Simulation summary

With ωB97M-V/SMD//B3LYP-D4 with no outer waters, we obtain for the displacement of 2 H2O from [NbF5(H2O)2] by F⁻ to yield [NbF6]⁻ in water (remark: this method missed its lab check; the method's mean absolute error on like measurements is 8.1 log units) a log10 of the complex formation constant at 25 °C of 26.6 and a Δ_rG⦵(25 °C) of -151.9 kJ/mol.
With RPBE//r²SCAN+rVV10, we obtain for the removal of one surface atom as H2O(g) on hydroxylated monoclinic HfO2(001), with 7.6 bridging OH per nm², after adsorbing 1.9 HCl per nm² (1.05 nm² cell) (remark: not checked against measurements; an upper bound) an energy cost of removal at the easiest site found, with any ligands abstracted from the surface of 0.65 eV.
With r²SCAN ΔSCF on HSE06 geometries, we obtain for a Si atom (bonded to 1 H at 1.52 Å, 1 O at 1.72 Å and 3 Si at 2.35 to 2.43 Å; bonded to the added H; 0.5 Å into the Si from the interface) at interstitial H (charge -1; 0.1 Å into the Si from the interface) in a stack of SiO2 on (110) silicon (remark: atoms' shifts narrowly missed their lab check; one small model of the interface; the frozen core made Si's shifts 12% too large in test molecules) a Si 2p BE shift vs. the same atom without the defect of -0.92 eV.
With transition-state theory on optB88-vdW//r²SCAN+rVV10, we obtain for the reaction Ru(tmm)(CO)3 → Ru(tmm)(CO)2* + CO* (Ru(tmm)(CO)3 = tricarbonyl(trimethylenemethane)ruthenium) at a full inhibitor layer of trimethoxy(propyl)silane (bound by Si(nPr)(OMe)3 → SiC5H13O2* + CH2O* + ½ H2; 2.0 per nm²), less one molecule per cell, on Mo (110), bare (1.54 nm² cell, gas at 10 Pa) (remark: not checked against measurements; the inhibitors move aside, over an unknown barrier; with estimated vibrations) an activation energy of the reaction from the adsorbed state, from the local Arrhenius slope at 250 °C of 0.65 eV, a lg(k/s⁻¹) for the reaction starting from the adsorbed state, 250 °C of 6.8, a log10(k_rev/s⁻¹) at 250 °C of 12.7 and a log10(r_fwd / s⁻¹) per site at 250 °C, reverse reaction neglected of 4.2.
With ωB97M-V/SMD//B3LYP-D4, we obtain for the first transition state in the aqueous cleavage of the Si-O bond of Si(OH)3-OGa(OH)2(H2O) (a cluster model of a silicate of Ga) by OH⁻ (3 further explicit waters, etchant at 1 mol/L, associative path; at this point: Si-O forms and 2 H transfers) a Wiberg index of the scissile Si–O bond to the leaving group of 0.67, an intrinsic atomic orbital partial charge on the central silicon atom of 1.85 e, an IAO charge q(O) of the leaving atom of -0.98 e and a WBI(Si–O, forming) of 0.47.
With rev-vdW-DF2, we obtain for an adlayer of Me-amd on Sc/Si-terminated ScSi(010) (axes c < a < b) (1.16 nm² cell, Me-amd: N,N'-dimethylacetamidinate) a work function Φ at 0.9 nm⁻² of 2.52 eV, an average Bader charge per adsorbate at a coverage of 0.9 nm⁻² of -0.76 e, a work function Φ at 1.7 nm⁻² of 2.27 eV, an average Bader charge per adsorbate at a coverage of 1.7 nm⁻² of -0.76 e, a work function Φ at 2.6 nm⁻² of 2.11 eV and an average Bader charge per adsorbate at a coverage of 2.6 nm⁻² of -0.76 e.
Calculations on N on Si's site with added H near the interface of Al2O3 on Si(001) (3.5 Å into the Si from interface 1, the upper (001) face of Si against Al2O3) with DFT-r2SCAN (remark: one site in one model; not checked against measurements) yield a hydrogen binding energy (positive when bound, relative to the free atom) for a charge-conserving reaction at q = -1 of 2.45 eV.
Calculations on an O atom (bonded to 2 Ga and 1 Zn; 2.91 Å from the defect) (the higher in shift of 2 such) at an O vacancy holding one H (charge -1; as H on metal; the missing O was bonded to 1 Ga and 2 Zn; nearest metals Ga at 1.6 Å, Zn at 2.4 Å, Zn at 2.8 Å, Zn at 3.3 Å and Ga at 3.3 Å) in underdense amorphous InGaZnO4 of density 5.53 g/cm³ with DFT-r2SCAN (remark: not checked against measurements; a learned potential made the glass; metals trap two of the electrons, and in HSE06 such forms are almost never as stable as charge +1; without the cell's charged background, about 0.2 eV higher per unit of positive charge; with the core hole its sign may differ) yield an O 1s binding energy shift in the initial-state approximation, relative to the O mean in the pristine film of 0.41 eV and an initial-state chemical shift of the O 1s XPS binding energy from the same atom's defect-free value of -0.02 eV.
Calculations on B on Al's site in zinc-blende AlAs (F-43m) (neutral, 1e20 defects/cm³) with r²SCAN + T-matrix and Boltzmann transport (remark: this method missed its lab check) yield a LTC at 300 K with a 20 nm boundary MFP of 7.56 W/m-K, a LTC at 300 K with a 100 nm boundary MFP of 17.7 W/m-K and a LTC at 300 K with a 1000 nm boundary MFP of 37.5 W/m-K.
Calculations on the gas-phase reaction SiMe3Br → SiMe2Br + Me with r²SCAN-D4//PBE0-D3(BJ) yield a bond-breaking enthalpy at 298 K of 354.9 kJ/mol.
Calculations on the gas-phase ion-pair formation e⁻ + GeMe3(CH2Ph) → GeMe2(CH2Ph)⁺ + CH3⁻ + e⁻ with PBE0-D3(BJ)//ωB97X-D3(BJ) (remark: not checked against measurements) yield a reaction threshold energy from thermochemistry at 0 K of 9.35 eV.
With ωB97X-D3(BJ), we obtain for gaseous Ga(hfac)⁺ (doublet, cation of: (hexafluoroacetylacetonato)gallium) a Hirshfeld atomic charge of Ga of 0.84 e, a Hirshfeld charge on the hexafluoroacetylacetonato ligand of 0.16 e, a Hirshfeld spin population on the Ga atom of 0.84 and a Hirshfeld spin population on the hexafluoroacetylacetonato ligand of 0.16.
Calculations on a C atom (in CO; bonded to O, and to 3 Rh of the surface) of reacted COS (split into CO (on Rh) and S (on Rh)) on bare (111)-oriented rhodium surface (coverage 1.01 per nm²) with r²SCAN+rVV10 (remark: other products may be lower) yield a C-O bond distance of 1.18 Å, a shortest C–Rh bond length to the surface of 2.06 Å, a maximum C–Rh bond distance to the substrate of 2.07 Å and a z coordinate relative to the highest non-hydrogen atom of the slab without adsorbate of 1.4 Å.
Calculations on the reaction Rh(acac)(CO)* → Rh(acac)* + CO* on Si-terminated MnP-type RhSi(011) (axes b < a < c) (acac: acetylacetonate) with rev-vdW-DF2 yield a r(Rh···C) of the scissile bond in the transition structure of 2.74 Å, an abs(ν_imag) at the TS, rigid slab of 56 cm-1, a Q_ads^TS (Bader, net) of -1.13 e and a ΔZPE‡ (forward) of -0.01 eV.
Calculations on N on O's site in amorphous In-Zn oxide (In:Zn = 1:5) (at an O site originally bonded to Zn at 1.96 Å, Zn at 1.98 Å, Zn at 2.00 Å, In at 2.23 Å, Fermi level at the conduction band minimum, against ½N2 and ½O2) with DFT-r2SCAN (remark: a learned potential made the glass; not checked against measurements, and a related check on crystals missed; one site in one model; in a larger cell the conduction band may take its electrons) yield an energy required to form the defect in charge state -1 of 4.28 eV.
With transition-state theory on r²SCAN+rVV10, we obtain for W(CO)6 adsorbed on amorphous SiO2 with 4.1 OH per nm² (1.45 nm² cell) (remark: not checked against measurements; one patch of a glass that a learned potential made; the slab has a lower form) an Arrhenius E_a for molecular desorption at 250 °C of 0.66 eV, a log10 of the frequency factor for molecular desorption in s⁻¹ at 250 °C of 17.7, a decadic logarithm of the molecular desorption rate constant in s⁻¹ at 150 °C of 9.9, a decadic logarithm of the molecular desorption rate constant in s⁻¹ at 250 °C of 11.4, a decadic logarithm of the molecular desorption rate constant in s⁻¹ at 350 °C of 12.4 and a decadic logarithm of the molecular desorption rate constant in s⁻¹ at 450 °C of 13.1.